According to DFT (PBE), Zr2CN in P4/mmm (remark: doubtful: it includes the strain energy of another functional's geometry) has an energy difference ΔE with respect to the Pmmn ordered configuration of 0.681 meV atom⁻¹.
According to LAK, NiFe in Fmmm (remark: doubtful: it includes the strain energy of another functional's geometry) has an energy difference ΔE with respect to the Pmmn ordered configuration of -10.80 meV atom⁻¹.